Calculated properties

Task: estimate the r²SCAN result for Ta4C2N (space group #166).
Answer: bulk resistivity times mean free path along the axis where the product is largest 30.2 ×10⁻¹⁶ Ω m²

Q: What does r²SCAN give for RhPtP (space group #216)?
A: The electron occupation of the 4d subshell per rhodium atom is 8.3, the normalized first moment of the occupied Rh 4d projected density of states about E_F is -3.66 eV, the electron occupation of the 5d subshell per platinum atom is 8.8, the normalized first moment of the occupied Pt 5d projected density of states about E_F is -4.93 eV, the electron occupation of the 3p subshell per phosphorus atom is 3.4 and the normalized first moment of the occupied P 3p projected density of states about E_F is -6.89 eV.